Simulation summary

a-SiO2 with a surface OH coverage of 4.1 per nm², MoO2Cl2 adsorbed on a full inhibitor layer of (diethylamino)trimethylsilane (bound by SiMe3(NEt2) + H* → SiC3H9* + C4H11N; 2.8 per nm²), at a gas pressure of 10 Pa, in a 1.45 nm² simulation cell by transition-state theory on optB88-vdW//r2SCAN+rVV10 (remark: not checked against measurements; one patch of a glass that a learned potential made; the slab has a lower form; with estimated vibrations) => log10 of the equilibrium fractional coverage by the intact molecule at 400 °C, ignoring reactions -8.8
amorphous Al2O3 with 7.2 OH per nm², MoCl5 adsorbed on a full inhibitor layer of butylsilane (bound by SiH3(nBu) + H* → SiC4H11* + H2; 2.7 per nm²), 1.11 nm² cell, gas at 10 Pa by transition-state theory on optB88-vdW//r2SCAN+rVV10 (remark: not checked against measurements; one patch of a glass that a learned potential made; the slab has a lower form; with estimated vibrations) => log10 of the equilibrium fractional coverage by the intact molecule at 400 °C, ignoring reactions -6.6
bare molybdenum(110), MoCl5 adsorbed on a full inhibitor layer of ethanol (bound by EtOH → C2H5O* + ½ H2; 5.9 per nm²), less one molecule per cell,, at a gas pressure of 10 Pa, in a 1.54 nm² simulation cell by transition-state theory on optB88-vdW//r2SCAN+rVV10 (remark: not checked against measurements; the inhibitors move aside, over an unknown barrier; the reference layer relaxed to a lower form; with estimated vibrations) => log10 of the equilibrium fractional coverage by the intact molecule at 400 °C, ignoring reactions 0.0
bare W(110), tetrakis(dimethylamido)hafnium adsorbed on a full inhibitor layer of butylamine (bound by BuNH2 → C4H10N* + ½ H2; 6.1 per nm²), less one molecule per cell,, 1.48 nm² cell, gas at 10 Pa by transition-state theory on r2SCAN+rVV10 (remark: not checked against measurements; with estimated vibrations) => log10 of the equilibrium fractional coverage by the intact molecule at 250 °C, ignoring reactions -10.0
bare copper(111), (cyclopentadienyl)tris(dimethylamido)hafnium adsorbed on a full inhibitor layer of 1,3-dimethylimidazol-2-ylidene (bound by IMe → C5H7N2* + ½ H2; 3.4 per nm²), at a gas pressure of 10 Pa, in a 1.48 nm² simulation cell by transition-state theory on r2SCAN+rVV10 (remark: not checked against measurements; with estimated vibrations) => log10 of the equilibrium fractional coverage by the intact molecule at 250 °C, ignoring reactions -8.2
bare ruthenium(0001), tetrakis(dimethylamido)hafnium adsorbed on a full inhibitor layer of methoxytrimethylsilane (bound by SiMe3(OMe) → SiC4H11O* + ½ H2; 2.5 per nm²), at a gas pressure of 10 Pa, in a 1.57 nm² simulation cell by transition-state theory on r2SCAN+rVV10 (remark: not checked against measurements; with estimated vibrations) => log10 of the equilibrium fractional coverage by the intact molecule at 250 °C, ignoring reactions -9.0
NH2/NH-terminated amorphous Si3N4 (4.3 NH2/nm², 4.3 NH/nm²), (cyclopentadienyl)trimethoxohafnium adsorbed on a full inhibitor layer of acetic acid (bound by AcOH + NH2* → C2H3O2* + NH3; 4.3 per nm²), less one molecule per cell,, at a gas pressure of 10 Pa, in a 1.16 nm² simulation cell by transition-state theory on HSE06-D3(BJ)//r2SCAN+rVV10 (remark: not checked against measurements; one patch of a glass that a learned potential made; the slab has a lower form; with estimated vibrations) => log10 of the equilibrium fractional coverage by the intact molecule at 250 °C, ignoring reactions -5.6
a-HfO2 with a surface OH coverage of 6.7 per nm², (cyclopentadienyl)tris(dimethylamido)hafnium adsorbed, at a gas pressure of 10 Pa, in a 1.19 nm² simulation cell by transition-state theory on r2SCAN+rVV10 (remark: not checked against measurements; includes a rearrangement of the surface; one patch of a glass that a learned potential made) => log10 of the equilibrium fractional coverage by the intact molecule at 250 °C, ignoring reactions -3.6